Q: What does ωB97X-D3(BJ) give for gaseous AlMe3(C2H4)⁺ (doublet, cation of: (ethylene)trimethylaluminium)?
A: The shortest centre–ligand Al–C bond distance is 1.926 Å, the longest Al–C distance from the central atom to a ligand is 2.504 Å, the smallest C–Al–C bond angle is 100 deg, the largest C–Al–C bond angle is 142 deg, the smallest C-Al-C2H4 angle is 102 degrees and the largest C-Al-C2H4 angle is 104 degrees.

Q: What does rev-vdW-DF2 give for CH3C(CH3)NH on Al-terminated Al3Ta(110)?
A: The shortest N-Al distance (adsorbate N, surface Al) is 1.98 Å, the d_C–C of the adsorbed species is 1.49 Å and the intramolecular C–N bond length of the adsorbed species is 1.30 Å.

Task: estimate the GGA-PBEsol result for the band of the scissor of NH2 bonded to Al (6 modes per cell) at the reacting site before the step N-H* + HfCl4 → N-HfCl3* + HCl on AlN(10-10) surface with each top-layer Al capped by one NH2 and each top-layer N by one H (0.9 nm² surface cell) (remark: not checked against measurements).
Answer: infrared band strength per cell for out-of-plane polarisation 97 km/mol

Q: What does GGA-PBEsol give for Sr5Ti4O13 (Ruddlesden-Popper) ((001) film at -3% biaxial strain, space group Ccce, the ideal Ruddlesden-Popper cell's axes a ≤ b) (remark: the same calculation in PBEsol on the r2SCAN+rVV10 structure missed its lab check)?
A: The optical dielectric constant ε_opt (E ∥ a) is 5.94, the ε∞ (E ∥ b) is 5.94 and the ε∞ along c is 5.58.

Task: estimate the LAK on r2SCAN geometries result for Te-substituted GaAs (F-43m, 3.7% Te occupancy on the As site, 8.1×10²⁰ cm⁻³) (periodically doped with neutral impurities, r2SCAN cell parameters from before doping, excluding SOC) (remark: the same calculation in HSE06 missed its lab check; the sampled k-points may miss some valleys).
Answer: Fermi level relative to the valence band maximum 2.023 eV, shift of the absorption edge to higher energy 0.652 eV, optical m* for n-type carriers 0.217 m_e and unscreened plasma frequency 2.27 eV

Q: What does HSE06 ΔSCF on r2SCAN+rVV10 geometries give for a surface Si atom (bonded to 4 O; 2.2 Å below the adsorbate-free surface's top heavy atom) beside reacted hexafluorobutadiene (split into C5H3F5 (with CH3 from the slab, with no bond to the surface) and F (on Si)) on amorphous SiO2 bearing 4.1 silicon-bound CH3 groups per square nanometer (at a coverage of 0.69/nm²) (remark: its lab check passed, but had no case like this; one small patch, and a learned potential made the glass; other products may be lower)?
A: The EB(Si 2p3/2) (adsorbate-free surface E_vac = 0, calibrated to one experimental line) is 108.23 eV and the Si 2p3/2 core-level shift with respect to the substrate line is 0.13 eV.

Task: estimate the rev-vdW-DF2//r2SCAN+rVV10 result for the reaction C6H11O* + H2O → C6H12O + OH* at a full inhibitor layer of 3-hexyne (bound by hexyne + H* → C6H11*; 2.8 per nm²) on native copper oxide modeled as Cu2O(100) with 5.6 bridging OH nm⁻² (surface cell area 1.43 nm²) (remark: r2SCAN+rVV10 missed its lab check on layers' densities and losses; the reference surface relaxed to a lower form).
Answer: apparent barrier (transition state vs. separated reactants) 0.41 eV, energy change of reaction from isolated reactants to adsorbed products 0.22 eV, reaction energy from the separated reactants to the separated products 0.29 eV and energy required to desorb the gaseous product 0.08 eV

Task: estimate the ωB97M-V//ωB97X-D3(BJ) result for the gas-phase dissociative ionization e⁻ + Mg(iPr-amd)2 → Mg(iPr-amd) + iPr-amd⁺ (rearranged) + 2 e⁻ (iPr-amd: N,N'-diisopropylacetamidinato) (remark: not checked against measurements).
Answer: reaction threshold energy from thermochemistry at 0 K 10.19 eV